Calculated properties

| Formula | System | Method | Remark | Result |
|---|---|---|---|---|
| h-BN-like bulk AlN (layers kept flat) with 8.33 cat.% La overall and alternating La-containing and La-free basal planes | unstrained Al<sub>44</sub>La<sub>4</sub>N<sub>48</sub> supercell | r2SCAN | not checked against measurements | energy relative to the wurtzite phase 333.2 meV per formula unit |
| Mo_5/α-Al<sub>2</sub>O<sub>3</sub>(0001) (clean surface) | lowest-lying isomer found, unreacted with the support | r²SCAN+rVV10 | this method missed its lab check | binding energy per atom against isolated adatoms (positive if bound) 2.24 eV; energy to detach one atom as an isolated adatom 2.97 eV; energy per atom relative to the bulk metal 2.47 eV; binding energy per atom against free atoms (positive if bound) 3.52 eV; energy to split into adsorbed clusters of 3 and 2 atoms 3.20 eV |
| the gas-phase ion-pair formation e⁻ + HfCpMe2 → HfCpMe⁺ + CH3⁻ + e⁻ | - | r²SCAN-D4//ωB97X-D3(BJ) | not checked against measurements | thermochemical threshold energy at 0 K 9.11 eV |
| (2×2) phase of fcc-site O on Ir(111) at 1/4 ML coverage | W atom (bonded to 5 Cl, and to O of the surface) of intact adsorbed WCl5, adsorbed at an areal density of 0.98/nm² | r²SCAN ΔSCF on r²SCAN+rVV10 geometries | its lab check passed, but had no case like this; its calibration, in a metal, may not carry over; a bond of the surface opens; less sure for a transition metal in a compound | core-level W 4f7/2 binding energy (from the Fermi level, calibrated to one measured line) 33.24 eV |